Crystal & System & Theory & Remark & Result \\
\hline
InGaZnO$_4$ (amorphous, low density, 5.24 g/cm³) & metal with a share of the trapped electrons at interstitial H (charge -1; with two electrons trapped on metals) & r2SCAN & such values missed their lab check, which had only other elements; a learned potential made the glass; some sites may ionize in a larger cell; some sites aren't minima in HSE06; most sites include a lasting rearrangement of the glass; most sites are probably less stable than at charge +1 & mean magnitude of the ¹¹⁵In quadrupolar coupling constant C_Q over 37 sites where that atom is In 304 MHz; ¹¹⁵In quadrupole coupling e²qQ/h (C_Q), smallest magnitude among 37 sites occupied by In 111 MHz; ¹¹⁵In nuclear quadrupole coupling constant C_Q (absolute value, maximum over 37 indium sites) 479 MHz; standard deviation (1σ) of the magnitude of the ¹¹⁵In quadrupolar coupling constant C_Q over 37 In sites 88 MHz; average magnitude of C_Q = e²qQ/h for ¹¹⁵In over the 14 sites with In–O coordination number 4 285 MHz \\
amorphous InGaZnO_x (In/Ga/Zn molar ratio 3/2/1) & nearest metal to an H on metal at an O vacancy holding two H (charge 0) & LAK on r2SCAN geometries & such values missed their lab check, which had only other elements; a learned potential made the glass & mean magnitude of the ¹¹⁵In quadrupolar coupling constant C_Q over 6 sites where that atom is In 293 MHz; ¹¹⁵In quadrupole coupling e²qQ/h (C_Q), smallest magnitude among 6 sites occupied by In 103 MHz; ¹¹⁵In nuclear quadrupole coupling constant C_Q (absolute value, maximum over 6 indium sites) 438 MHz; standard deviation (1σ) of the magnitude of the ¹¹⁵In quadrupolar coupling constant C_Q over 6 In sites 132 MHz \\
a-InGaO (In:Ga = 2:1) & metal with a share of the trapped electrons at an O vacancy holding one H (charge -1; with two electrons trapped on metals) & r2SCAN & such values missed their lab check, which had only other elements; a learned potential made the glass; most sites may ionize in a larger cell; some sites aren't minima in HSE06; some sites include a lasting rearrangement of the glass; most sites are probably less stable than at charge +1 & average magnitude of C_Q = e²qQ/h for ¹¹⁵In over the 13 sites with In–O coordination number 4 225 MHz; average magnitude of C_Q = e²qQ/h for ¹¹⁵In over the 4 sites with In–O coordination number 5 270 MHz \\
amorphous InGaZnO_x (In/Ga/Zn molar ratio 10/1/1) & metal with a share of the trapped electrons at an O vacancy holding one H (charge -1; with two electrons trapped on metals) & r2SCAN & such values missed their lab check, which had only other elements; a learned potential made the glass; most sites may ionize in a larger cell; some sites aren't minima in HSE06; some sites include a lasting rearrangement of the glass; most sites are probably less stable than at charge +1 & mean magnitude of the ¹¹⁵In quadrupolar coupling constant C_Q over 33 sites where that atom is In 234 MHz; ¹¹⁵In quadrupole coupling e²qQ/h (C_Q), smallest magnitude among 33 sites occupied by In 95 MHz; ¹¹⁵In nuclear quadrupole coupling constant C_Q (absolute value, maximum over 33 indium sites) 481 MHz; standard deviation (1σ) of the magnitude of the ¹¹⁵In quadrupolar coupling constant C_Q over 33 In sites 86 MHz; average magnitude of C_Q = e²qQ/h for ¹¹⁵In over the 6 sites with In–O coordination number 3 226 MHz; mean absolute value of C_Q(In-115) over the 4 sites bonded to 3 O plus 1 H 187 MHz \\
amorphous In-Zn oxide (In:Zn = 1:3) & metal with a share of the trapped electrons at an O vacancy (charge 0) & HSE06 on r2SCAN geometries & such values missed their lab check, which had only other elements; a learned potential made the glass; most sites may ionize in a larger cell; some sites include a lasting rearrangement of the glass & average magnitude of C_Q = e²qQ/h for ¹¹⁵In over the 5 sites with In–O coordination number 5 225 MHz \\